[PBE] CaZnF2I2 [No. 166]: energy of formation = -1.73 eV per atom
[SCAN] MgCuO2 [No. 11] (remark: doubtful: it includes the strain energy of another functional's geometry): energy of formation = -1.84 eV per atom
[PBEsol] LiCS2 [No. 14]: energy of formation = -0.30 eV per atom
[r2SCAN+rVV10] InGaAl8P10 [Cm] (remark: doubtful: it includes the strain energy of another functional's geometry): energy of formation = -0.66 eV per atom
[SevenNet-0 (machine-learned potential)] Rb2SrSnBr6 [P21/c]: energy of formation = -1.72 eV per atom
[PBE] HfTi2NbSi4 [No. 47]: energy of formation = -0.45 eV per atom
[PBEsol] Ag2BiPS4 [No. 12]: energy of formation = -0.09 eV per atom
[vdW-DF-cx] Ta6CN2 [P312] (remark: doubtful: it includes the strain energy of another functional's geometry): energy of formation = -1.05 eV per atom
[PBE] Au2CuSn [P3m1]: energy of formation = 0.10 eV per atom
[PW91] Na2CuInP2 [P-4m2]: energy of formation = -0.28 eV per atom
[PET-MAD-S 1.6 (machine-learned potential)] Mo3SnS8 [No. 25] (remark: doubtful: it includes the strain energy of another functional's geometry): energy of formation = -0.66 eV per atom
[PBEsol] WMoSSe3 [No. 156] (remark: doubtful: it includes the strain energy of another functional's geometry): energy of formation = -0.69 eV per atom
[PBEsol] Ti3AlN4 [No. 156]: energy of formation = -1.40 eV per atom
[PBEsol] nickel monosilicide [No. 59]: energy of formation = -0.55 eV per atom [lab value: NiSi (Pnma): formation enthalpy -85.3 kJ/mol (298 K)]
[PET-OMAD-S (machine-learned potential)] NbW6 [C2/m]: energy of formation = -0.02 eV per atom
[TPSS] NbCrP8 [C2] (remark: doubtful: it includes the strain energy of another functional's geometry): energy of formation = -0.28 eV per atom
[revTPSS] ilmenite-type lithium tantalate [No. 148]: energy of formation = -2.62 eV per atom [lab value: LiTaO3 (hexagonal, R3c): formation enthalpy -1419.2 kJ/mol (298 K)]
[r²SCAN] ordered Ge0.5Si0.5C [No. 160] (remark: doubtful: it includes the strain energy of another functional's geometry): energy of formation = -0.01 eV per atom
[PBEsol] SiTi [No. 119]: energy of formation = -0.35 eV per atom [lab value: SiTi (Pnma): formation enthalpy -39.2 kcal/mol (298 K)]
[PBEsol] Ba2SnPbO6 [P4/mmm]: energy of formation = -1.98 eV per atom
[MACE-MPA-0 (machine-learned potential)] lanthanum lutetium oxide [No. 164]: energy of formation = -3.62 eV per atom
[PBE] BaSrNI [No. 160]: energy of formation = -1.15 eV per atom
[PBE] calcium metatantalate [No. 136] (remark: doubtful: it includes the strain energy of another functional's geometry): energy of formation = -3.03 eV per atom
[r2SCAN+rVV10] In2NBr [No. 187]: energy of formation = -0.15 eV per atom